- bcc Ta: MACE-MPA-0 (machine-learned potential) E − E(P42/mnm) -35.04 meV per atom
- VS2 [Pnnm]: AM05 (remark: doubtful: it includes the strain energy of another functional's geometry) E − E(P42/mnm) -44.52 meV per atom
- rock-salt OZn [Fm-3m]: SevenNet-0+D3(BJ) (machine-learned potential) E − E(P42/mnm) 51.58 meV per atom
- wurtzite MgO [P6_3mc]: PBEsol E − E(P42/mnm) -26.42 meV per atom
- trigonal Br2Ni [P-3m1], started as C2/m: PET-OMat-S (machine-learned potential) (remark: doubtful: it includes the strain energy of another functional's geometry) E − E(P42/mnm) -98.64 meV per atom
- zinc-blende BeO: PBE E − E(P42/mnm) -4.55 meV per atom